Simulation summary

| formula | space group | case | functional | remark | result |
|---|---|---|---|---|---|
| KMnCl3 | P21/m | (001) surface, 8.0 Å film | EV93 | not the ground state | max. atomic spin moment ms 4.461 Bohr magnetons |
| Ca3Mg3In2 | P-62m | neutral In vacancy, 24-atom cell, from the pure elements | DFT-HSE06 | doubtful: it includes the strain energy of another functional's geometry | E_f 1.25 eV |